Sr2PbBiP in P21/m, #11 was studied in r2SCAN+rVV10, where its cell volume per atom equals 35 Å^3/atom. Within r2SCAN+U, KU3O9 in Cmmm, #65 is found to have an average Bader volume of K of 21.2 Å³, an average Bader volume of U of 14.9 Å³ and an average Bader volume of O of 17.2 Å³. Sc3Mg3CuGe2 in P-62m was studied in r2SCAN meta-GGA, where its ΔEf equals -0.5 eV atom⁻¹. PtAuBi in F-43m, #216 was studied in r2SCAN meta-GGA, where its Im ε_inter at ħω = 0.5 eV equals 11, its Im ε_inter at ħω = 0.75 eV equals 21, its Im ε_inter at ħω = 1 eV equals 36, its Im ε_inter at ħω = 1.25 eV equals 33, its Im ε_inter at ħω = 1.5 eV equals 18 and its Im ε_inter at ħω = 2 eV equals 16.